Calculated properties

## a regular C-C bond with added F near the interface of SiO2 on the polar faces of 4H-SiC (model 4), 1.1 Å into the 4H-SiC from interface 1, the Si face, (0001), of 4H-SiC against SiO2
HSE06 results
remark: one site in one model; the passivant doesn't stay bonded at the defect; not checked against measurements
binding energy (positive if bound) relative to interstitial F 7.2 Å into the 4H-SiC (Fermi level at mid-gap of 4H-SiC): 2.97 eV
binding energy (positive if bound) relative to interstitial F 7.2 Å into the 4H-SiC (Fermi level at the CBM of 4H-SiC): 2.97 eV